DFT results

Formula & System & Method & Remark & Segregation energy from a substitutional site in bulk Ru (negative if bound) [eV] \\
\hline
Al at the [11̄00](112̄2) STGB in hcp Ru (tilt axis [11̄00], boundary plane (112̄2)) & substituted for Ru where the boundary is most open, one solute atom per 0.95 nm² of grain boundary & r²SCAN & this method missed its lab check & -0.31 \\